First-principles data

| crystal | method | remark | Δ_dissH(298 K) [kJ/mol] | Gibbs free energy of reaction at 298 K and 1 bar [kJ/mol] | Gibbs free energy of reaction at 500 K and 1 bar [kJ/mol] | Gibbs free energy of reaction at 700 K and 1 bar [kJ/mol] |
|---|---|---|---|---|---|---|
| the gas-phase reaction [AlMe2(NMe2)]2 → 2 AlMe2(NMe2) | ωB97M-V//PBE0-D3(BJ) | not checked against measurements | 231.2 | 163 | 121 | 80 |